- isolated Cu adatom on Cu(111) with in-surface Ti at a concentration of 1/4 ML: r2SCAN+rVV10 (remark: the added element's arrangement is assumed) distance to the nearest Cu atom (at its lowest site) 2.36 Å, height above the clean surface's outermost atom (at its lowest site) 1.48 Å, Bader charge (at its lowest site) -0.15 e, magnitude of its Hirshfeld spin moment (at its lowest site) 0.02 μB